The etch step (*O)3SiF + HF(g) + iPrOH(g) → (*O)2SiF2 + *OH + CH3(CH(CH3)(OH))(g) (HF breaking the Si-O back bond, with iPrOH as the proton's relay) on (101) surface of α-cristobalite SiO2 with a single-silanol density of 4.9 nm⁻² (1.63 nm² surface cell) was studied in transition-state theory on HSE06-D3(BJ)//r2SCAN+rVV10 with a CCSD(T) cluster correction (remark: r2SCAN+rVV10 missed its lab check on barriers; a higher saddle may lie on the way; a lower path may exist; the products lie above the transition state), where its common logarithm of the rate coefficient in s⁻¹ for crossing the barrier from the adsorbed state at 25 °C equals -15.5, its common logarithm of the rate coefficient in s⁻¹ for crossing the barrier from the adsorbed state at 250 °C equals -3.8 and its common logarithm of the rate coefficient in s⁻¹ for crossing the barrier from the adsorbed state at 600 °C equals 2.5.